fluorinated α-Al2O3(0001), with 10.2 F per nm², reaction Al(py)* + pyridine(g) → Al(py)2* (py = pyridine) at a top Al atom (originally bonded to 3 F and 3 O), in a rebuilt form of the surface, 1.37 nm² cell / RPBE//r2SCAN+rVV10 (remark: not checked against measurements; a state may be metastable; the starting site has a lower form; the surface has many rebuilt forms, and lower ones may exist) / reaction energy of the ligand's uptake 0.43 eV
F-covered monoclinic HfO2(-111), 18.3 F atoms/nm², reaction Hf* + F* + HCl(g) → HfCl* + HF(g) at a top Hf atom (originally bonded to already come out onto the surface, 6.3 Å from its site, and has 6 F), 1.31 nm² supercell with the surface rebuilt / RPBE//r2SCAN+rVV10 (remark: not checked against measurements; the surface has many rebuilt forms, and lower ones may exist; the surface is metastable, as it has a lower form) / reaction energy of the ligand's uptake 0.31 eV